1. TiO$_2$ (rutile phase, 8-f.u. supercell, 6 Ti replaced with Zr), one special quasirandom structure, stress-free, monoclinic Cm, axes of the ideal rutile cell ordered a ≤ b: DFT (LDA) (remark: not checked against measurements) a 4.758 angstrom, cell length b 4.758 angstrom, unit cell parameter c 3.150 angstrom, V/f.u. 35.66 Å3, maximum lattice angle deviation from 90° 0.3 degrees
2. MgO in the rock-salt structure with Be occupying 1 of the 16 Mg sites in the cell, fully relaxed, R3m, pseudocubic setting, a ≤ b ≤ c: r²SCAN+rVV10 (remark: not checked against measurements) a 4.175 angstrom, cell length b 4.175 angstrom, unit cell parameter c 4.175 angstrom, V/f.u. 18.19 Å3, maximum lattice angle deviation from 90° 0.2 degrees
3. layered hexagonal GaN doped with 50 cat% Sc, held flat, pinned to the wurtzite polymorph's (0001) surface mesh, biaxial in-plane strain of +2%, cation disorder from a single Ga$_{24}$Sc$_{24}$N$_{48}$ SQS: r²SCAN+rVV10 (remark: not checked against measurements) lattice constant a 3.451 angstrom, c lattice parameter 4.598 angstrom
4. wz-ZnO, (0001) thin film under -2% biaxial strain: DFT-PBEsol (remark: not checked against measurements) lattice constant a 3.165 angstrom, c lattice parameter 5.317 angstrom
5. wurtzite GaN with 4.17% Mg on the cation sublattice and 4.17% O on the anion sublattice, cell and ions relaxed to zero stress, single Ga$_{46}$Mg$_2$N$_{46}$O$_2$ SQS cell: hybrid DFT (HSE06) (remark: not checked against measurements) lattice constant a 3.191 angstrom, c lattice parameter 5.180 angstrom
6. cubic OsSi (osmium monosilicide) (Pm-3m, #221): RPBE a 2.9697 angstrom [measured: a = 2.963 Å (CsCl type)]
7. B-Lu co-doped wurtzite AlN with 16.7% B and 16.7% Lu on the cation sites, cell and ions relaxed to zero stress, single Al$_{32}$B$_8$Lu$_8$N$_{48}$ SQS cell: DFT (LDA) (remark: not checked against measurements) lattice constant a 3.140 angstrom, c lattice parameter 4.830 angstrom
8. wurtzite BeO alloyed with Mg at 50% of the cation sites, cell and ions relaxed to zero stress, single Be$_{24}$Mg$_{24}$O$_{48}$ SQS cell: r²SCAN+rVV10 (remark: not checked against measurements) lattice constant a 3.042 angstrom, c lattice parameter 4.530 angstrom
9. (Ga, W) co-doped anatase TiO$_2$ (2 Ga_Ti + 1 W_Ti in 16 f.u.), most stable of the configurations tested, unstressed P-4m2 structure, axes as in ideal anatase with a ≤ b: DFT-PBEsol (remark: not checked against measurements) a 3.769 angstrom, cell length b 3.769 angstrom, unit cell parameter c 9.641 angstrom, V/f.u. 34.23 Å3
10. scandium-doped wurtzite AlN (41.7% of cation sites) with dopants only in alternate basal planes, Al$_{28}$Sc$_{20}$N$_{48}$ supercell, zero stress: hybrid DFT (HSE06) lattice constant a 3.289 angstrom, c lattice parameter 5.101 angstrom
11. rutile TiO2, (001) film strained 25% of the way to the lattice of RhO2, space group P42/mnm, the ideal rutile cell's axes a ≤ b: DFT-PBEsol (remark: not checked against measurements) a 4.562 angstrom, cell length b 4.562 angstrom, unit cell parameter c 2.952 angstrom, V/f.u. 30.71 Å3
12. InN (indium(III) nitride): HSE06 (as a correction to r²SCAN forces) a 3.541 angstrom, unit-cell parameter c 5.712 angstrom [measured: a = 3.548 Å (hexagonal)]
13. rock salt AlN with Zn on 4.17% of the cation sites and V on 2.08% of the cation sites, stress-free, one quasi-random Al45Zn2VN48 cell: DFT (r2SCAN) (remark: not checked against measurements) lattice constant a 4.055 angstrom
14. Mg/Si co-doped zinc-blende GaN (12.5% Mg and 12.5% Si, as fractions of cation sites), cell and ions relaxed to zero stress, single Ga$_{36}$Mg$_6$Si$_6$N$_{48}$ SQS cell: DFT-PBEsol (remark: not checked against measurements) lattice constant a 4.478 angstrom
15. layered hexagonal Al$_{0.75}$Sc$_{0.25}$N doped with 8.33 cat% B, held flat, pinned to the wurtzite polymorph's (0001) surface mesh, biaxial in-plane strain of -3%, cation disorder from a single Al$_{32}$Sc$_{12}$B$_4$N$_{48}$ SQS: DFT-PBEsol (remark: not checked against measurements) lattice constant a 3.114 angstrom, c lattice parameter 4.731 angstrom
16. rutile TiO$_2$ with 2 Ti replaced by Zn and 4 by Ta in a supercell of 12 formula units, lowest arrangement found, stress-free, space group Cmm2, the ideal rutile cell's axes a ≤ b: r²SCAN+rVV10 (remark: not checked against measurements) a 4.649 angstrom, cell length b 4.649 angstrom, unit cell parameter c 3.028 angstrom, V/f.u. 32.72 Å3, maximum lattice angle deviation from 90° 0.3 degrees